- 4H-SiC (P6₃mc, no. 186), complex of substitutional B on the C site and O at an interstitial site (B_C–Oᵢ), 4H polytype, charge -1, on the C site with 4 Si at 1.89 Å, atom: O with 1 B at 1.43 Å and 2 Si at 1.58 to 2.09 Å, part of the defect: HSE06 ΔSCF on r2SCAN geometries (remark: such values missed their lab check) O 1s core-level shift with respect to O_C in the +2 charge state -3.48 eV
- wurtzite ZnO (P63mc), interstitial Li, charge +1, atom: O with 1 Li at 1.92 Å and 4 Zn at 2.01 to 2.05 Å, 1.9 Å from the defect: PBEsol ΔSCF on r2SCAN geometries (remark: such values missed their lab check) E_B(O 1s) − E_B(O 1s, perfect crystal) 0.54 eV
- HfO₂ on (001)-oriented Ge, O atom (bonded to 3 Hf at 1.98 to 2.15 Å; 6.2 Å into the amorphous HfO2 from the interface) in a stack: HSE06 ΔSCF (remark: atoms' shifts narrowly missed their lab check; one small model of the interface) O 1s binding energy shift relative to the average inside the amorphous HfO₂ -0.04 eV
- Al₂O₃/SiO₂ on a (001)-oriented silicon substrate, O atom (bonded to 2 Si at 1.58 to 1.60 Å with an angle of 134°; 0.3 Å into the amorphous Al2O3 from the SiO2/Al2O3 interface nearest the channel's upper face) in a stack: PBEsol ΔSCF on HSE06 geometries (remark: atoms' shifts narrowly missed their lab check; one small model of the interface; includes this model's interface dipole) O 1s CLS (ref. mean BE inside a-SiO₂ on the upper channel surface) 0.63 eV, ΔE_init(O 1s) relative to the mean binding energy inside the a-SiO₂ on the channel's upper face 0.41 eV, O 1s final-state shift vs. the mean peak position inside the a-SiO₂ on the channel's top face 0.22 eV
- all-amorphous Al₂O₃-on-In₃GaZn₂O₈ stack, O atom (bonded to 1 H at 1.00 Å, 1 Zn at 2.11 Å and 2 In at 2.17 to 2.21 Å; bonded to the added H; 7.3 Å into the amorphous In3GaZn2O8 from the interface) at an O vacancy with added 2 H (charge +2; 6.0 Å into the amorphous In3GaZn2O8 from the interface) in a stack: r2SCAN ΔSCF on HSE06 geometries (remark: atoms' shifts narrowly missed their lab check; one small model of the interface; includes a wider rearrangement of the stack; the passivant doesn't stay bonded at the defect) ΔBE(O 1s) vs. the interior mean of defect-free amorphous In₃GaZn₂O₈ 1.73 eV
- amorphous Al₂O₃ film with TaN(001) top and bottom electrodes and 4.8 × 10¹⁴ cm⁻² of extra oxygen, O atom (bonded to 1 Al at 1.75 Å and 1 Ta at 1.86 Å with an angle of 132°; 3.4 Å from the defect's centre; 2.0 Å into the amorphous Al2O3 from the electrode's outer plane) at an O vacancy (2.0 Å into the amorphous Al2O3 from the electrode's outer plane) in a stack: LAK ΔSCF on r2SCAN geometries (remark: atoms' shifts narrowly missed their lab check; one small model of the interface; the stack has a lower, rebuilt form; a lower structure may be missing) O 1s BE shift vs. the same atom without the defect 0.48 eV
- a-In–Ga–Zn–O with cation ratio In:Ga:Zn = 5:1:3, O atom (neighbours Zn at 2.11 Å (which has 4 O), In at 2.12 Å (5 O), Zn at 2.20 Å (5 O), In at 2.32 Å (5 O); 2.54 Å from the defect) at an O vacancy (charge +2; the missing O was bonded to 3 In; nearest metals In at 2.3 Å, In at 2.6 Å, In at 2.6 Å, Zn at 2.9 Å and In at 2.9 Å): LAK ΔSCF on r2SCAN geometries (remark: not checked against measurements; a learned potential made the glass; without the cell's charged background, about 0.2 eV higher per unit of positive charge) XPS chemical shift ΔE_b of the O 1s level relative to its mean in the defect-free film 0.02 eV
- a-In–Ga–Zn–O with cation ratio In:Ga:Zn = 1:1:2, O atom (neighbours Ga at 1.84 Å (which has 4 O), Zn at 1.91 Å (4 O), In at 2.12 Å (5 O)), defect-free, quenched sample 3: LAK ΔSCF on r2SCAN geometries (remark: not checked against measurements; a learned potential made the glass) XPS chemical shift ΔE_b of the O 1s level relative to its mean in the defect-free film -0.65 eV
- monoclinic HfO₂ (P2₁/c, no. 14), substitutional Zr on the Hf site (Zr_Hf), charge 0, atom: O with 2 Hf at 2.04 to 2.13 Å and 1 Zr at 2.06 Å, 2.1 Å from the defect: PBEsol ΔSCF on r2SCAN geometries (remark: such values missed their lab check) O 1s binding energy shift with respect to the corresponding site in the pristine bulk -0.01 eV, O 1s core-level binding energy shift relative to the average over O sites in the perfect crystal -0.25 eV
- a-In-Zn-O (cation ratio In:Zn = 1:3), O atom (of those within 4 Å) whose 1s level changes most at an O vacancy holding one H (charge -1; with two electrons trapped on metals): LAK ΔSCF on r2SCAN geometries (remark: not checked against measurements; a learned potential made the glass; without the cell's charged background, about 0.2 eV higher per unit of positive charge; most sites may ionize in a larger cell; some sites include a lasting rearrangement of the glass; most sites are probably less stable than at charge +1) mean O 1s core-level binding-energy shift over 9 sites (relative to the O mean in the defect-free film) -0.42 eV, ΔBE(O 1s) relative to the O mean in the defect-free film (min of 9 sites) -1.21 eV, highest O 1s core-level shift among 9 sites, relative to the mean O 1s binding energy of the defect-free film 0.79 eV
- HfZrO4 (Pc), N on O's site, polar orthorhombic phase, Hf and Zr in alternate (001) planes, charge -1, on the O site with 2 Hf at 2.12 to 2.24 Å and 2 Zr at 2.15 to 2.26 Å, atom: O with 2 Hf at 2.10 to 2.12 Å and 1 Zr at 2.14 Å, 4.2 Å from the defect: r2SCAN ΔSCF (remark: such values missed their lab check) O 1s binding energy shift with respect to the corresponding site in the pristine bulk -0.27 eV, O 1s core-level binding energy shift relative to the average over O sites in the perfect crystal -0.50 eV, initial-state O 1s binding-energy shift with respect to the corresponding site in the pristine crystal -0.24 eV, screening contribution to the O 1s binding-energy shift with respect to the corresponding site in the pristine crystal -0.03 eV
- amorphous-phase InGaZnO₄, O atom (of a hydroxyl; neighbours Ga at 1.89 Å (which has 4 O), Ga at 1.92 Å (4 O); H at 1.003 Å; 1.0 Å from the defect) at interstitial H (charge -1; as a hydroxyl; nearest metals Ga at 2.3 Å, In at 2.4 Å, Ga at 2.4 Å, Ga at 2.6 Å and In at 3.0 Å): HSE06 ΔSCF on r2SCAN geometries (remark: a learned potential made the glass; metals trap two of the electrons, and in HSE06 such forms are almost never as stable as charge +1; includes a lasting rearrangement of the glass; without the cell's charged background, about 0.2 eV higher per unit of positive charge) XPS chemical shift ΔE_b of the O 1s level relative to its mean in the defect-free film 1.64 eV